NiAu3 (P4/mmm), (103) surface by r2SCAN+rVV10 -> E$_{vac}$ − E$_F$ 5.06 eV
CaRhSi2 (Cmcm), (110) surface by r2SCAN -> E$_{vac}$ − E$_F$ 3.02 eV
orthorhombic Ru$_5$Si$_3$ (Pbam), (201)-oriented surface by r2SCAN -> E$_{vac}$ − E$_F$ 4.89 eV
cubic Mn (Im$\bar{3}$m), (310)-oriented surface by r2SCAN -> E$_{vac}$ − E$_F$ 3.73 eV; vs expt.: Mn (bcc): work function = 4.1 eV
monoclinic Li$_3$Mg$_8$Ag (C2/m), (111)-oriented surface by r2SCAN -> E$_{vac}$ − E$_F$ 3.51 eV
monoclinic Sc$_6$AsS$_3$ (P2$_1$/m), (10$\bar{3}$)-oriented surface by r2SCAN -> E$_{vac}$ − E$_F$ 3.18 eV
Ca2Pd3Al (R-3m), (10-11) surface by r2SCAN -> E$_{vac}$ − E$_F$ 2.76 eV
Sc5Pb3 (P63/mcm), (0001) surface by r2SCAN -> E$_{vac}$ − E$_F$ 3.13 eV